amorphous InGaZnO4 with a low mass density of 5.24 g cm⁻³, O atom (bonded to 2 Ga and 1 Zn; 3.81 Å from the defect) at an O vacancy (charge +2; the missing O was bonded to 1 In, 1 Ga and 1 Zn; nearest metals In at 2.5 Å, Zn at 2.7 Å, Ga at 2.8 Å, Zn at 3.0 Å and In at 3.1 Å) by r²SCAN (remark: such values missed their lab check; a learned potential made the glass) => quadrupole coupling C_Q of ¹⁷O 4.81 MHz, field-gradient asymmetry η 0.45